DFT results

Compound, Space group, System, Method, Remark, Result
hydroxyl-covered anatase TiO2(001) with a terminal OH density of 4.7 × 10¹⁴ cm⁻², -, "C atom (bonded to 2 C and N) of intact adsorbed aniline, surface concentration Γ = 0.78 nm⁻²", r2SCAN+rVV10, the real surface's full reconstruction is left out, C-C bond distance 1.39 angstrom; length of the C–N bond 1.43 angstrom; vertical offset Δz from the highest non-H atom of the pre-adsorption surface 1.3 angstrom
atomic O adsorbed on Ru(10-15) precovered with 1.8 acac per nm², -, "1.69 nm² cell, acac: acetylacetonate", r2SCAN+rVV10//rev-vdW-DF2, the same calculation in rev-vdW-DF2 missed its lab check on clean surfaces; the clean surface's cell may differ in width, adsorption energy penalty vs. the clean surface (positive = weaker binding) -0.31 eV
W2C, P-31m, "Au migration by the vacancy mechanism, on W's site, paired with a vacancy of W, rich limits set by the pure elements or spontaneous vacancies, ignoring other compounds", RPBE on r2SCAN geometries, the same calculation in r2SCAN missed its lab check; diffusion in real samples may be far faster, activation energy for diffusion including vacancy formation in the tungsten-rich limit 4.03 eV; activation energy for diffusion including vacancy formation in the carbon-rich limit 3.98 eV
breakdown of CHC(O)CO already adsorbed on iridium (100) into CHCO* and CO*, -, -, r2SCAN+rVV10//rev-vdW-DF2, the same calculation in rev-vdW-DF2 missed its lab check, barrier height from the adsorbed reactant to the transition state 0.05 eV
otherwise H-terminated Ge(001)-(2×1), -, "reaction SiH2CH3* + H* → SiH2* + CH4(g) (elimination from an adsorbed fragment; the group's CH3 leaves with the other site's H) at neighbouring atoms of two dimers in one row (Ge-SiH2CH3 and Ge-H), lateral cell area of 2.56 nm²", r2SCAN+rVV10, "a state with two lone dangling bonds may have a lower, spin-polarized form; its electronic state is in doubt; other bonds change too; the path's product lies well above the lowest", zero-point vibrational energy (ZPVE) correction to the reaction energy for forming the separated products 0.03 eV
interstitial H near the interface of ZrO2/SiO2 on Si(001), -, "0.7 Å into the amorphous SiO2 from interface 1, the upper (001) face of Si against SiO2, bonded to 2 Si at charge +1, bonded to 1 Zr at charge -1", HSE06, one site in one model; its depth differs with its charge, "M_tot (spin) for charge state +1 0.00 μ_B; minimum bond length at the H atom (H–Si bond), charge state +1 1.577 angstrom; atomic charge of H in the intrinsic atomic orbital basis, charge state +1 -0.17 e"
amorphous Ga-Zn oxide (Ga:Zn = 5:1), -, "Ga atom (bonded to 4 O; 2.61 Å from the defect) at an O vacancy with one H 3.9 Å away (charge +1; as H on metal; the missing O was bonded to 3 Ga; the metals nearest to the vacant site are Ga at 1.8 Å, Ga at 2.1 Å, Ga at 2.4 Å, Ga at 2.9 Å and Ga at 3.2 Å)", r2SCAN, such values missed their lab check; a learned potential made the glass, ⁷¹Ga quadrupolar coupling constant C_Q 21.5 MHz; electric-field-gradient (EFG) asymmetry η 0.84
a shorted capacitor of polar (Pca21) ZrO2 (001) between W(110) electrodes, -, "8 cation planes thick, bcc W strained to fit the film, abrupt single-domain model, polarization counted from cubic fluorite, with 1/2 H added for each outermost cation at its top interface, polarized toward the top interface", RPBE on r2SCAN+rVV10 geometries, the same calculation in HSE06 missed its lab check, electron barrier height for polarization directed away from the interface 1.37 eV; electron injection barrier at the electrode to which the polarization points 1.53 eV; hole Schottky barrier height with polarization pointing away from the interface 2.58 eV; hole SBH at the interface on the head side of the polarization vector 2.42 eV
gallium arsenide (GaAs), -, "Os-for-Ga substitution, lowest-energy configuration for each charge state", r2SCAN, -, "relaxation volume ΔV_rel of the +1 charge state, Fermi energy at the valence band edge -1.2 Å3; Ω_rel for q = +1 with EF at the conduction-band minimum 16.6 Å3; biaxial strain coefficient of the formation energy ((001) plane, tensile strain positive) in charge state +1, Fermi energy at the valence-band maximum 6 meV/%; dE_f/dε (uniaxial stress ∥ [110], tensile ε > 0, q = +1, EF = E_VBM) 3 meV/%"
non-crystalline In–Ga–Zn oxide with [In]:[Ga]:[Zn] = 3:1:1, -, "O atom (bonded to 2 In and 1 Ga; 3.48 Å from the defect) at interstitial H (charge -1; as a hydroxyl; nearest metals Ga at 2.4 Å, Ga at 2.4 Å, In at 3.0 Å, In at 3.0 Å and Zn at 3.3 Å)", LAK on r2SCAN geometries, "such values missed their lab check; a learned potential made the glass; metals trap two of the electrons, and in HSE06 such forms are almost never as stable as charge +1; includes a lasting rearrangement of the glass", C_Q(¹⁷O) 4.86 MHz
aluminum nitride (AlN), -, "Na-for-Al substitution, charge +2, spin 1, about C3v symmetry, nucleus: Al with 4 N at 1.86 to 1.89 Å, 1.89 Å from the atom with the most spin, mean of 6 alike", HSE06, the ground state is unsure; may be spin-contaminated, ²⁷Al quadrupolar coupling constant 4.78 MHz; EFG asymmetry (Vxx − Vyy)/Vzz 0.84; net spin within the atom's Voronoi cell -0.002 electrons; s-orbital spin population in the atom's PAW sphere -0.003 electrons; l = 1 component of the spin population in the atom's PAW sphere -0.006 electrons; d-orbital spin population in the atom's PAW sphere 0.004 electrons
clean Al(111), -, "ordered monolayer of the thiol C2H6S (R-SH → RS* + ½ H2, R = ethyl), packing density 4.15 molecules/nm², 2 per supercell", r2SCAN+rVV10 on rev-vdW-DF2 geometries, this kind of calculation missed its lab check; such changes were mostly too negative; a thicker slab binds a little more weakly, ΔΦ -1.04 eV
initially clean m-ZrO2(-111) after O → 2 Br exchange at 6.8 O sites per nm², -, "reaction O(surface) + 2 HBr(g) → 2 Br(surface) + H2O(g), A = 1.33 nm² per surface cell", r2SCAN+rVV10, "not checked against measurements; a rebuilt layer, which a real surface needn't reach", mean reaction energy between 5.3 nm⁻² and this coverage 0.11 eV
Sb adatom on free-standing 1H-MoTe2 monolayer with a Mo monovacancy, -, at the first-order saddle point of the penetration path, r2SCAN+rVV10, -, perpendicular distance from the mid-plane of the sheet 1.82 angstrom; atoms-in-molecules (AIM) charge on Sb 0.24 e; Hirshfeld moment on Sb 0.46 μ_B; spin moment of the whole cell (N↑ − N↓) 1 μ_B; minimum Sb–Te distance 2.69 angstrom; E_def(sheet) 1.76 eV
protolytic ligand substitution of WCl6(g) with (CH3)3CNH2(g) that produces W((CH3)3CNH)Cl5(g) and releases HCl(g), -, -, PW6B95-D3(BJ)//ωB97X-D3(BJ), the same calculation in ωB97M-V missed its lab check on activation energies, H(TS) − H(separated reactants) at 298 K on the singlet (S = 0) surface 83.9 kJ mol⁻¹
an adlayer of acac on Al/Cu-terminated θ-CuAl2(101), -, "1.88 nm² cell, acac: acetylacetonate", rev-vdW-DF2, -, "φ (coverage 0.5 nm⁻²) 3.90 eV; q_Bader per adsorbate (average, 0.5 nm⁻²) -1.01 e; φ (coverage 1.1 nm⁻²) 3.44 eV; q_Bader per adsorbate (average, 1.1 nm⁻²) -1.03 e; φ (coverage 1.6 nm⁻²) 3.10 eV; q_Bader per adsorbate (average, 1.6 nm⁻²) -1.05 e"
otherwise H-terminated Si(111), -, "band of the antisymmetric Ge-H stretch of GeH3 bonded to Si (4 modes per cell) at the reacting site after the step Ge2H6(g) → GeH3* + GeH3* (at two neighbouring top atoms (bare Si and bare Si)), A_cell = 1.2 nm²", r2SCAN+rVV10, the product may have lower forms, "average bond length for the stretching mode 1.530 angstrom; interatomic force constant along the bond axis, from the Cartesian Hessian 15.6 eV/Å²"
"aqueous conversion of [Zr(C2H3O2)(OH)2(H2O)5]⁺ (dodecahedral, singlet, ligand bound by 1 carboxyl O) to [Zr(C2H3O2)(OH)2(H2O)4]⁺ (dodecahedral, singlet, ligand bound by 2 carboxyl O)", -, "balanced by liquid water; ligand, in any protonation state: acetate", PBE0-D3(BJ)/SMD//B3LYP-D4 with no outer waters, not checked against measurements, standard Gibbs free energy change at 25 °C -14.0 kJ mol⁻¹
aqueous In-As scission with OH⁻ as the etching species (In(OH)2(H2O)-AsH2 cluster for InAs), -, "1 M etchant, no further explicit water, hydrolysis", ωB97M-V/SMD//B3LYP-D4, "this method missed its lab check; includes the metal's uptake of water; the metal may hold too few waters; with so few waters the separated reactants lie too high, so the etchant seems too reactive", electronic energy of the reactant complex relative to the isolated reactants -113.7 kJ mol⁻¹; electronic energy of transition state 1 (In–As → In–O exchange) vs. separated reactants -2.9 kJ mol⁻¹; electronic energy of the intermediate relative to the separated reactants (with the bond broken and no new group other than water on the metal) 0.9 kJ/mol; electronic energy of TS2 (H transfer) relative to the separated reactants 13.3 kJ mol⁻¹; electronic energy ΔE of the product complex referenced to the free reactants -53.0 kJ mol⁻¹
HfF4(100), -, "reaction Hf(OiPr)3* + F* → Hf vacancy + HfF(OiPr)3(g) at a top Hf atom (originally bonded to 6 F), 1.52 nm² cell", ωB97M-V//r2SCAN+rVV10, not checked against measurements; a state may be metastable, E_des of the etch product 4.31 eV
"In0.5Ga0.5As (110) surface, bare before adsorption, with 5.5 × 10¹⁴ Cl atoms/cm² adsorbed", -, A = 1.46 nm² per surface cell, r2SCAN+rVV10, "a rebuilt layer, which a real surface needn't reach; from a provisional projection; the alloy is an ordered stand-in", "back-bond strength as mean ICOHP before modification, Ga–As bonds that stay intact at surface Ga bonding to 2 added Cl -5.36 eV; ICOHP_avg,after of retained Ga–As back bonds for surface Ga coordinated by 2 added Cl -5.20 eV"
ordered ZnSe0.25S0.75, P-43m, "Sn-for-Zn substitution, ordered alloy", r2SCAN with HSE06 band edges, a charge may not be stable; the host's gap may be too narrow, (+2/+1) thermodynamic transition level above the valence band edge 1.33 eV; (+2/+1) thermodynamic transition level below the conduction band edge 1.70 eV; (+1/0) thermodynamic transition level above the valence band edge 1.54 eV; (+1/0) thermodynamic transition level below the conduction band edge 1.49 eV
α-quartz SiO2, P3_221, "pair made of a N-for-O substitution and a Sn-for-Si substitution, lowest-energy configuration for each charge state", HSE06, not checked against measurements, "relaxation volume ΔV_rel of the -1 charge state, Fermi energy at the valence band edge 17.4 Å3; Ω_rel for q = -1 with EF at the conduction-band minimum 0.6 Å3; biaxial strain coefficient of the formation energy ((001) plane, tensile strain positive) in charge state -1, Fermi energy at the valence-band maximum -78 meV/%; minimum ∂E_form/∂ε over orientations, uniaxial tension along [100] with lateral relaxation, charge state -1, Fermi level at Ev -63 meV/%; max. dE_f/dε over orientations (uniaxial stress ∥ [100], tensile ε > 0, q = -1, EF = E_VBM) 0 meV/%"
the reaction Si2H6* + Cl* → SiH3SiH2* + HCl* on Si-terminated NiSi2(111) precovered with 8.7 Cl per nm², -, 1.15 nm² cell, RPBE//rev-vdW-DF2, "the barrier may be too high, as the path starts above the reactants' lowest state; the surface itself rearranges; the layer rearranges into a higher form than its reference, and a lower one may exist; a lower path, on which other bonds change too, may exist", "ΔEa,app (covered − clean), with gas-phase reference states 3.81 eV"
CH3NCH2(ads) on RuAl(110) with Al/Ru termination, -, -, RPBE//rev-vdW-DF2, the same calculation in rev-vdW-DF2 missed its lab check on binding energies, free energy of adsorption with harmonic vibrational contributions at 200 °C and 10 Pa 0.47 eV; free energy of adsorption with harmonic vibrational contributions at 300 °C and 10 Pa 0.75 eV; free energy of adsorption with harmonic vibrational contributions at 400 °C and 10 Pa 1.02 eV
ordered In0.25Al0.75As, P-43m, "Si-for-Al substitution, ordered alloy", r2SCAN with HSE06 band edges, this method missed its lab check, (+1/-1) thermodynamic transition level above the valence band edge 2.02 eV; (+1/-1) thermodynamic transition level below the conduction band edge 0.13 eV
α-quartz GeO2, P3_121, "interstitial Fe, under the most favourable growth conditions for the dopant, Δμ_Fe = -0.33 eV relative to the elemental phase", r2SCAN with HSE06 band edges, a lower state may be missing; an unsure finite-size correction; not checked against measurements, formation energy E_f of the defect with charge +4 for a Fermi level at the top of the valence band -6.13 eV; formation energy E_f of the defect with charge +3 for a Fermi level at the top of the valence band -6.65 eV
"NH2/NH-terminated β-Si3N4(0001) (6.0 NH2/nm², 6.0 NH/nm²)", -, "etch step (*N)2(*NH)SiBr + HCl(g) → (*N)2(*NH)SiCl + HBr(g) (HCl replacing Br), 1.50 nm² slab model", r2SCAN+rVV10, -, "Δμ⊥ per cell (outward positive, post-step minus pre-step surface, any gas product gone) 0.05 e Å"
amorphous InZnO_x (In/Zn = 5/1), -, "In atom (bonded to 6 O at 2.07 to 2.28 Å), pristine, quenched model 3", HSE06 on r2SCAN geometries, "such values missed their lab check, which had only other elements; a learned potential made the glass; the sign means little, as η is near 1", ¹¹⁵In nuclear quadrupole coupling constant (C_Q) 154 MHz
ordered Hf0.5Zr0.5O2, Pc, "interstitial N, net magnetization 0 μB (q = +1), 1 μB (q = 0)", HSE06, "one vibration describes it poorly; the host also self-traps holes; such barriers missed their lab check, and real ones can be far lower", classical barrier for hole capture at charge state 0 (configuration-coordinate diagram) 0.14 eV
lithium interstitial in amorphous Ti35Al15N50, -, "largest-void insertion with ionic relaxation, mean of the per-site values", r2SCAN, a learned potential made the glass, "electrons lost by Li at its resting site (Bader analysis) 0.87 e; volume assigned to lithium at rest by Bader partitioning of the charge density 3.1 Å3; Li magmom, relaxed site 0 μ_B; nearest-neighbor distance of Li in the relaxed structure 2.01 angstrom"
reaction Ti(CH3)2Cp2* → Ti(CH3)2(Cp)* + (Cp)* on Si-terminated C49-TiSi2(021) (axes a < c < b), -, -, harmonic transition-state theory on RPBE//rev-vdW-DF2, "the path may rise further; the barrier may be far too high, as the path may not begin at the reactant's lowest pose; only an estimate, as no saddle converged", "log10(kf/s⁻¹) at 200 °C -2.1; log10(kf/s⁻¹) at 300 °C 0.7; log10(kf/s⁻¹) at 400 °C 2.7; log10 of the reverse rate constant in s⁻¹ at 300 °C, per site at unit coverages 3.8; log10 of the fraction of gas-phase collisions with the surface that lead to reaction at 300 °C -18.1"